First-principles data

At the PET-OMat-S (machine-learned potential) level, MoRu₂Al [Fm3̄m] (pressure: 6 GPa) (remark: without LO-TO splitting) shows a top optical phonon of 315 cm⁻¹.
At the DFT-PBEsol level, zinc-blende GaSb [F-43m] (on the lattice of GaBi) shows a bulk modulus of 30 GPa. As measured, unstrained GaSb (F-43m) has a bulk modulus of 57.92 GPa.